{"compound": "orthorhombic Bi4 Cd1 Mg3 Na2 Rb2", "space_group": "Fmm2", "method": "PBEsol", "volume [Å³/atom]": 32.9}